DFT results

Compound & Symmetry & Theory & Volume per atom [A^3/atom] \\
\hline
SiSn & F-43m & GGA-PBEsol & 26.9 \\